First-principles data

| Formula | Symmetry | Case | Functional | Remark | Result | observed |
|---|---|---|---|---|---|---|
| AgCd2TlS4 | I-42m | Te substituting for S, 1 in 16 | DD-PBE0 | - | computed gap between filled and empty levels 0.939 eV | - |
| monoclinic Li<sub>2</sub>MgZrSe<sub>2</sub>S<sub>2</sub> | P2/m | - | AM05 | - | mean electron effective mass 0.30 electron masses | - |
| orthorhombic Ca<sub>2</sub>Ir<sub>4</sub>ZnGe<sub>3</sub> | C222 | Sb incorporated on the Ge sublattice (5-fold site), 1 in 9 | r2SCAN+D3(BJ)-ATM | - | density of states within about 0.4 eV of the Fermi level 0.372 states/eV per atom | - |
| monoclinic Zr<sub>8</sub>N<sub>2</sub>O | C2/m | neutral vacant N site, 33-atom cell | r2SCAN | - | mean outward shift of the defect site's first shell of neighbours 0.036 Å; largest shift of a host atom 0.120 Å | - |
| orthorhombic MgB<sub>4</sub>(001) surface | Pnma | 11.1 Å film | SCAN+rVV10 | - | work function 3.73 eV | - |
| tetragonal Rb<sub>2</sub>SiH<sub>5</sub>F | I4mm | neutral vacant Rb site, 36-atom cell | MS2 | doubtful | net spin moment of the cell 0.025 μB; largest spin moment on one atom 0.019 μB | - |
| tetragonal Ti<sub>5</sub>CN<sub>4</sub>(001) surface | I4/mmm | 10.6 Å film | r2SCAN+rVV10 | - | surface energy 1.88 J/m² | - |
| orthorhombic Ni<sub>3</sub>CuAl<sub>2</sub>(100) surface | Cmmm | 6.9 Å film | LDA | - | work function 4.75 eV | - |
| In2O3 | R-3 | (11-20) surface, 11.1 Å film | r2SCAN | - | computed band gap 1.44 eV | In2O3 (Ia-3): optical gap = 3.75 eV (direct, undoped) |
| orthorhombic ordered Hf<sub>1.5</sub>Zr<sub>0.5</sub>MoSi<sub>2</sub> | Amm2 | - | PBEsol | - | density of states within about 0.4 eV of the Fermi level 0.371 states/eV per atom; shear modulus (Hill average) 119.0 GPa; Young's modulus (Hill average) 293.1 GPa; highest zone-centre vibration of the computed cell 462.3 cm⁻¹; energy of mixing from Hf2MoSi2 and Zr2MoSi2 in the P4/mbm structure 0.175 meV/atom; Poisson's ratio (Hill average) 0.231 | - |
| chalcopyrite In<sub>0.5</sub>Ga<sub>0.5</sub>Sb(110) surface | - | 11.2 Å film | HSE03 | - | ionization potential 4.77 eV | - |
| CrFe4Al6 | Immm | - | r2SCAN | - | computed band gap 0.00 eV | - |
| V4AuCuC2 | P-6m2 | - | PBEsol | - | lowest optical phonon at the zone centre (negative if imaginary) 71.08 cm⁻¹ | - |
| orthorhombic AgSbS | Pnma | - | r2SCAN | doubtful | mean electron effective mass 0.09 electron masses | - |
| LiPdH | P4/mmm | (110) surface, 3.9 Å film | r2SCAN | - | surface energy 0.98 J/m² | - |
| Nb3Au | Pm-3n | V substituting for Nb, 1 in 24 | r2SCAN | - | lattice constant a 5.207 Å; mean distance from the doped site to its 14 nearest neighbours 3.007 Å; change in volume per atom -0.554 % | - |